First-principles data

crystal; symmetry; system; functional; remark; average DOS within approximately ±0.2 eV of the Fermi level [states/eV per atom]
ZrSn₆; Fm3̄m; in the ZrIn₆ lattice; MS-PBEl; doubtful: the k-mesh, or the interpolation on it, may be too coarse; 0.642